First-principles data

Crystal  Symmetry  Case  Method  Remark  log10 of the equilibrium concentration of dissolved Cl in atoms per host atom at 100 °C  log10 of the equilibrium concentration of dissolved Cl in atoms per host atom at 400 °C  log10 of the equilibrium concentration of dissolved Cl in atoms per host atom at 800 °C
TiSi2  Cmcm  point defect Cl_{i}, under 1 bar of Cl2, if no compound forms  r2SCAN+rVV10 on rescaled r2SCAN geometries  not checked against measurements  -85.1  -49.5  -32.9
NbAl3  I4/mmm  point defect Cl_{i}, under 1 bar of Cl2, if no compound forms  r2SCAN+rVV10 on rescaled r2SCAN geometries  not checked against measurements  -72.7  -42.1  -27.9
MoN  Pnma  point defect Cl_{i}, Cl takes a site of N and pushes that atom out, under 1 bar of Cl2, if no compound forms  r2SCAN meta-GGA  not checked against measurements; the defect's cell may have distorted, which slightly raises its energy; the small cell strains the interstitial, raising its energy  -83.2  -48.3  -32.1
ZrB2  P6/mmm  point defect Cl_{i}, under 1 bar each of HCl and H2, if no compound forms  PBEsol on rescaled r2SCAN geometries  not checked against measurements  -163.7  -93.2  -60.4
Ti  P6_3/mmc  one chlorine atom captured by a single vacancy, vacancies in equilibrium, under 1 bar each of HCl and H2, if no compound forms  PBEsol on rescaled r2SCAN geometries  not checked against measurements  -22.5  -14.4  -10.5